Computed values

With r²SCAN+rVV10, we obtain for KErTe2 [R-3m, no. 166] a C11 of 66.9 GPa, a C12 of 17.2 GPa, a C13 of 20.3 GPa, a C33 of 51.9 GPa, a C44 of 23.7 GPa and a C14 of 9.8 GPa.
Calculations on Y3CrO6 [R-3, no. 148] with r²SCAN+U yield a C15 of 8.7 GPa.
Calculations on Bi2S3 [C2/m] with r²SCAN+rVV10 yield a C46 of 0.1 GPa.
Calculations on SrCrRhP2 [I-4m2, no. 119] with r2SCAN yield a C11 of 180 GPa, a C12 of 55.0 GPa, a C13 of 56.3 GPa, a C33 of 89.2 GPa, a C44 of 32.2 GPa and a C66 of 75.0 GPa.
With r2SCAN, we obtain for Y6PdAs2Se3 [C2/m, no. 12] a C46 of -9.1 GPa.
Calculations on Sm3ReO7 [Amm2, no. 38] with r2SCAN yield a C44 of 77.1 GPa, a C55 of 55.5 GPa and a C66 of 86.0 GPa.
Calculations on C12H12BIN8Pb [P-1] with r²SCAN+rVV10 yield a C44 of 4.6 GPa, a C55 of 1.6 GPa, a C66 of 11.3 GPa, a C14 of 1.0 GPa, a C15 of 0.3 GPa and a C16 of 1.7 GPa.
With r2SCAN, we obtain for Ba5Ag [C2/m, no. 12] a C11 of 23.1 GPa, a C12 of 4.9 GPa, a C13 of 5.4 GPa, a C22 of 25.0 GPa, a C23 of 3.0 GPa and a C33 of 21.4 GPa.